First-principles data

formula & system & method & remark & ΔΔE_TS (covered − clean, each vs. gas phase) [eV] \\
\hline
the reaction Ru(acac)2(CO)2* → Ru(acac)(CO)2* + acac* on Ru(10-15) precovered with 5.9 Al per nm² & 1.69 nm² cell, acac: acetylacetonate & rev-vdW-DF2 & this method missed its lab check on clean surfaces' barriers; the barrier may be too high, as the path starts above the reactants' lowest state; the clean surface was searched harder than the layer; an earlier saddle may be higher; the clean surface's value is doubtful; it binds differently on the clean surface & -0.70 \\